DFT results

Crystal  Symmetry  System  Method  Remark  Result
Zr2Lu2O7(111) surface  C2/m, monoclinic  -  DFT (r2SCAN)  -  ionization potential 6.3 eV
Be4Cu2PtIr(100) surface  I4/mmm, tetragonal  -  DFT (r2SCAN)  -  surface energy σ 2.0 J m⁻²
Be3SrO4  P-62c, hexagonal  -  hybrid DFT (HSE06)  -  calculated direct gap Eg^dir 5.73 eV
Pd2NiTi  Cmcm, orthorhombic  neutral Ni-site vacancy  DFT (r2SCAN)  -  total magnetic moment change ΔM upon vacancy formation 0.00 μB
molybdenum(VI) sulfide(102) surface  P21/m, monoclinic  -  r2SCAN+rVV10  -  E_vac − EF 4.6 eV
Hf4Au3Na2K3O12  C2/m, monoclinic  -  hybrid DFT (HSE06)  -  calculated direct gap Eg^dir 3.42 eV; calculated SOC-corrected band gap 3.21 eV
thallous tungstate(11-1) surface  P-1, triclinic  -  r2SCAN+rVV10  -  surface energy σ 0.4 J m⁻²
BiAs3O6  Pc, monoclinic  -  DFT (r2SCAN)  -  D_calc 5.44 g cm⁻³; energy above the lowest-energy combination of other phases 9 meV per atom; cohesive energy per atom 4.09 eV per atom
GeH2TeO6(10-1) surface  P1, triclinic  -  r2SCAN+D4  may be polar  surface energy σ 0.9 J m⁻²
SrCs2I4  Pbam, orthorhombic  -  DFT (r2SCAN)  -  net spin moment 0.0 Bohr magnetons per atom
KNaBaBi3ReO13  P-3  (0001) surface  HSE06, as a correction to r2SCAN+rVV10  -  ionization potential from the HSE06 hybrid functional 9.39 eV; depth of the HSE06 conduction band edge below the vacuum level at the most stable surface 6.69 eV
ScLi5S4  Pmmn, orthorhombic  -  DFT (r2SCAN)  -  V/N 19 A^3/atom